First-principles data

Formula  Space group  Theory  Volume [Å³ per atom]
Ti₃Ag₄  I4/mmm, tetragonal  PBEsol  16.4